DFT results

| Crystal | Symmetry | System | Functional | Result |
|---|---|---|---|---|
| MgZn2O3 (magnesium zinc oxide) | Cmc21 | [010] axis strained uniaxially by -0.8% | rigid-ion Morse (force field) | energy relative to the unstrained structure 0.221 meV atom⁻¹; longitudinal stress in uniaxial tension (+) or compression (−) -0.752 GPa |
| intermetallic Sr3Al2Sn2 | Immm | (001) plane strained biaxially by +1.5% | MACE-MPA-0 (machine-learned potential) | energy relative to the unstrained structure 3.215 meV atom⁻¹; avg. in-plane stress (+ = tension) 1.053 GPa |
| cubic CdTe | - | [111] axis strained uniaxially by +1% | bond-order (force field) | energy relative to the unstrained structure 0.534 meV atom⁻¹; longitudinal stress in uniaxial tension (+) or compression (−) 0.504 GPa |
| intermetallic Rh2Co3Cu3Al8 | Pmm2 | +1.12% [100]/[010] shear strain | PET-OMat-S (machine-learned potential) | energy relative to the unstrained structure 0.540 meV atom⁻¹; shear stress 1.203 GPa |
| Cd4SSe2Te | P3m1 | +1.5% biaxial strain in the (0001) plane, other dimensions held | PBE | energy relative to the unstrained structure 3.682 meV atom⁻¹; avg. in-plane stress (+ = tension) 1.400 GPa |
| MgCdTe2 | I-42d | +3% uniaxial strain along [001], other dimensions held | PBEsol | energy relative to the unstrained structure 4.579 meV atom⁻¹; longitudinal stress in uniaxial tension (+) or compression (−) 1.435 GPa |
| Pb2TiMnO6 (lead titanium manganese oxide) | P4/mmm | (001) plane strained biaxially by -2% | MACE-MPA-0 (machine-learned potential) | energy relative to the unstrained structure 8.915 meV atom⁻¹; avg. in-plane stress (+ = tension) -5.954 GPa |
| MgZn3O4 (magnesium zinc oxide) | Amm2 | [001] axis strained uniaxially by +0.75% | LDA | energy relative to the unstrained structure 0.236 meV atom⁻¹; longitudinal stress in uniaxial tension (+) or compression (−) 0.830 GPa |